Computed values

Crystal & Symmetry & System & Functional & Remark & Result \\
\hline
Mg$_{4}$In$_{3}$Sn intermetallic & P4/mmm & at the lattice parameters of Mg$_{4}$In$_{3}$Ga & r²SCAN & - & mean distance to the nearest neighbour 3.095 Å; mean distance from the Sn site to its 12 nearest neighbours 3.139 Å \\
LiAgAlInS4 & I-4 & +0.75% shear strain between [001] and [100] & HSE06 & - & mean distance to the nearest neighbour 2.348 Å; shortest distance from Li to its first shell of neighbours 2.437 Å; longest distance from Li to its first shell of neighbours 2.444 Å \\
TaTiCo$_{2}$ intermetallic & P4/mmm & -4.5% [001] uniaxial strain, lateral dimensions fixed & r²SCAN & - & mean distance to the nearest neighbour 2.566 Å; shortest distance from Ta to its first shell of neighbours 2.566 Å; longest distance from Ta to its first shell of neighbours 3.084 Å \\
Pd$_{3}$Sn intermetallic & P6$_{3}$/mmc & at the lattice parameters of Ni$_{3}$Sn & r²SCAN & - & mean distance to the nearest neighbour 2.594 Å; mean distance from the Pd site to its 12 nearest neighbours 2.609 Å \\
MnGa$_{4}$ intermetallic & Im-3m & +2% biaxial strain in (110), no Poisson relaxation & PBEsol & not the ground state & mean distance to the nearest neighbour 2.415 Å; shortest distance from Mn to its first shell of neighbours 2.403 Å; longest distance from Mn to its first shell of neighbours 2.434 Å \\
PtCu$_{6}$ intermetallic & R-3 & at the lattice parameters of NiCu$_{6}$ & r²SCAN & - & mean distance to the nearest neighbour 2.470 Å; mean distance from the Pt site to its 12 nearest neighbours 2.535 Å \\
hafnium zirconium vanadium sulfide (HfZrVS$_{6}$) & P3m1 & +6.75% [11-20]/[1-100] shear strain & rev-vdW-DF2 & - & mean distance to the nearest neighbour 2.448 Å; longest distance from S to its first shell of neighbours 2.664 Å \\
RuAgCu$_{2}$ intermetallic & P2/m & +3.6% biaxial strain in (001), no Poisson relaxation & r²SCAN & - & mean distance to the nearest neighbour 2.637 Å; shortest distance from Cu to its first shell of neighbours 2.637 Å; longest distance from Cu to its first shell of neighbours 2.808 Å \\
TaNbNiAl & F-43m & on the lattice of TaMoNiAl & r²SCAN & - & mean distance to the nearest neighbour 2.672 Å; mean distance from the Nb site to its 8 nearest neighbours 2.672 Å \\
NiO$_{6}$Sr$_{2}$Te & Immm & UUD spin structure & PBEsol & - & mean distance to the nearest neighbour 2.111 Å \\
MgY$_{2}$ intermetallic & I4/mmm & +2.25% biaxial strain in (100), no Poisson relaxation & r²SCAN & - & mean distance to the nearest neighbour 3.329 Å; shortest distance from Y to its first shell of neighbours 3.329 Å; longest distance from Y to its first shell of neighbours 3.929 Å \\
GeSeSn$_{2}$Te$_{2}$ & P3m1 & -3% biaxial strain in (0001), no Poisson relaxation & r²SCAN & - & mean distance to the nearest neighbour 2.873 Å; shortest distance from Ge to its first shell of neighbours 2.824 Å; longest distance from Ge to its first shell of neighbours 3.139 Å \\
O$_{8}$PtSe$_{2}$ & C2/m & at the lattice parameters of PtS$_{2}$O$_{8}$ & r²SCAN+rVV10 & - & mean distance to the nearest neighbour 1.693 Å; mean distance from the Se site to its 4 nearest neighbours 1.680 Å \\
4H-Ge & - & +3% [0001] uniaxial strain, lateral dimensions fixed & r²SCAN & - & mean distance to the nearest neighbour 2.470 Å; shortest distance from Ge to its first shell of neighbours 2.470 Å; longest distance from Ge to its first shell of neighbours 2.527 Å \\
magnesium tin sulfide (MgSnS$_{2}$) & P4/nmm & at the lattice parameters of MgSnSe$_{2}$ & r²SCAN & - & mean distance to the nearest neighbour 2.502 Å; mean distance from the S site to its 6 nearest neighbours 2.889 Å \\
ordered Ir$_{2}$Si$_{0.5}$Ge$_{0.5}$ & Pmn2$_{1}$ & +3.6% [100]/[001] shear strain & r²SCAN & - & mean distance to the nearest neighbour 2.447 Å; shortest distance from Si to its first shell of neighbours 2.402 Å; longest distance from Si to its first shell of neighbours 2.548 Å \\